Simulation summary

[r2SCAN] NiPt3 (No. 59): net magnetic moment = 0.46 μB/atom
[r2SCAN] Mn2PdPt (No. 139): net magnetic moment = 0.00 μB/atom
[r2SCAN] Sr2CaOsO6 (P21/c): net magnetic moment = 0.00 μB/atom
[r²SCAN+rVV10] HfNbTe4 (No. 10): net magnetic moment = 0.00 μB/atom